{"compound": "YZr₄Ru₅", "space_group": "P4/mmm", "system": "Sc-on-Y substitution, site fraction 1/4", "method": "DFT-PBEsol", "D(E) averaged from about 0.4 eV below to about 0.4 eV above E_F [states/eV per atom]": 0.330}
{"compound": "HgZn₄S₂Te₃", "space_group": "R3m", "system": "(11-20) surface, 6.2-Å-thick slab", "method": "r2SCAN+rVV10", "surface energy per unit area [J/m^2]": 0.33}
{"compound": "ordered PbSe₀.₂₅S₀.₇₅", "space_group": "Cmmm", "method": "DFT (r2SCAN)", "calculated density [g/cc]": 7.615, "average distance from each atom to its closest neighbor [Å]": 2.995, "a [Å]": 8.522, "unit cell dimension b [Å]": 12.05, "unit-cell parameter c [Å]": 4.262, "mean bond length at the S site for 6-fold coordination [Å]": 3.001}
{"compound": "ZrIrCu", "space_group": "Cmcm", "system": "(100) surface, 4.2-Å-thick slab", "method": "DFT (LDA)", "work function Φ [eV]": 4.56}
{"compound": "Cs₂PdTeO₆", "space_group": "P-3m1", "method": "DFT-PBEsol", "isotropic shear modulus μ (Hill approximation) [GPa]": 13.44, "modulus of elasticity (Hill average) [GPa]": 35.72, "elastic stiffness c11 [GPa]": 40.54, "elastic stiffness c12 [GPa]": 17.89, "elastic stiffness c13 [GPa]": 7.51}
{"compound": "beta-Si₃N₄", "system": "Sb-on-Si substitution, site fraction 1/12", "method": "DFT (r2SCAN)", "a [Å]": 7.693, "unit-cell parameter c [Å]": 2.964, "doped-site bond distance d_avg, averaged over the 4 nearest neighbours [Å]": 2.027, "relative change in mean atomic volume [%]": 4.181}
{"compound": "Cu₂SiSe₂S", "space_group": "Cmc2₁", "method": "MS2", "remark": "doubtful: it includes the strain energy of another functional's geometry", "energy relative to the composition-weighted average of Cu₂SiS₃ and Cu₂SiSe₃ in their Cmc21 forms [meV/atom]": 12.3}
{"compound": "Y2BiO2", "space_group": "I4/mmm", "system": "Se substituting for O, 1 in 10", "method": "DFT (LDA)", "remark": "doubtful: it includes the strain energy of another functional's geometry", "substitutional energy [eV]": 6.67}
{"compound": "FeCo₅", "space_group": "P4/mmm", "system": "(110) surface, 10.4-Å-thick slab", "method": "DFT (r2SCAN)", "D(E) averaged from about 0.2 eV below to about 0.2 eV above E_F [states/eV per atom]": 0.689, "spin polarization ratio near the Fermi energy [%]": -56.71, "maximum local spin moment [Bohr magnetons]": 3.182}
{"compound": "Sc₄FeGa", "space_group": "C2/c", "system": "(001) surface, 10.6-Å-thick slab", "method": "DFT (LDA)", "work function Φ [eV]": 3.33}
{"compound": "KBr₃", "space_group": "R-3m", "method": "hybrid DFT (HSE06)", "computed energy band gap [eV]": 3.22}
{"compound": "AgCuAsO₄", "space_group": "I-4", "method": "optB86b-vdW", "maximum local spin moment [Bohr magnetons]": 0.538}
{"compound": "Ga4GeSb2Te", "space_group": "I-42m", "system": "(100) surface, 6.0 Å film", "method": "MACE-MPA-0 (machine-learned potential)", "surface energy per unit area [J/m^2]": 0.46}
{"compound": "rock-salt SnTe", "space_group": "Fm-3m", "system": "N-on-Te substitution, site fraction 1/16", "method": "hybrid DFT (HSE06)", "computed largest eigenvalue gap in the neighborhood of the Fermi level [eV]": 0.261, "computed E_gap (HOMO-LUMO) [eV]": 0.000, "observed": "undoped SnTe (NaCl type, Fm-3m): band gap 0.18 eV (300 K)"}
{"compound": "Ca₂MgPt₂", "space_group": "Immm", "system": "(100) surface, 8.6-Å-thick slab", "method": "HSEsol", "computed energy band gap [eV]": 0.00}
{"compound": "AgAlSnSe4", "space_group": "Imma", "system": "Hg substituting for Al, 1 in 4", "method": "PET-OMat-S (machine-learned potential)", "substitutional energy [eV]": 2.46}
{"compound": "Pd₂Sn₃", "space_group": "P6₃/mmc", "method": "hybrid DFT (HSE06)", "D(E) averaged from about 0.2 eV below to about 0.2 eV above E_F [states/eV per atom]": 0.270}
{"compound": "Co3In2O8", "space_group": "C2/m", "system": "(110) surface, 4.9 Å film", "method": "hybrid DFT (HSE06)", "remark": "doubtful: it includes the strain energy of another functional's geometry", "surface energy per unit area [J/m^2]": 1.16}
{"compound": "Co₂AuCu₃Sn₆", "space_group": "P312", "system": "Fe-on-Co substitution (next to 2 Cu and 6 Sn), site fraction 1/6", "method": "PBEsol+DMFT", "maximum long-time d-shell magnetic moment in the paramagnetic phase [Bohr magnetons]": 1.145, "largest instantaneous d-shell moment m_inst [Bohr magnetons]": 1.949}
{"compound": "FeCo₅Al₄", "space_group": "P4/mmm", "method": "DFT (r2SCAN)", "net spin moment [μB/atom]": 0.56}
{"compound": "RbScTe₂", "space_group": "R-3m", "method": "r2SCAN+D3(BJ)-ATM", "formation enthalpy [eV/atom]": -1.49}
{"compound": "MgNb₂Ir₂", "space_group": "P4/mbm", "method": "hybrid DFT (HSE06)", "D(E) averaged from about 0.2 eV below to about 0.2 eV above E_F [states/eV per atom]": 0.493}
{"compound": "W₂B", "space_group": "I4/mcm", "system": "As-on-W substitution, site fraction 1/16", "method": "DFT (r2SCAN)", "substitutional energy [eV]": 2.96}
{"compound": "Sc₂PdZn₆", "space_group": "C2/m", "system": "(100) surface, 9.0-Å-thick slab", "method": "DFT (r2SCAN)", "average distance from each atom to its closest neighbor [Å]": 2.547, "extent of the slab's atomic coordinates along the surface normal [Å]": 7.274, "shortest interatomic distance [Å]": 2.450}